Computed values

| compound | symmetry | case | method | result |
|---|---|---|---|---|
| Cd$_{5}$S$_{4}$Te | R-3m | - | PET-MAD-S 1.6 (machine-learned potential) | lowest zone-center optical phonon frequency (negative if imaginary) 41.49 cm⁻¹ |
| AgCdMg$_{2}$ | Fm-3m | 4 GPa | PBEsol | cell volume per atom 17.9 Å³/atom |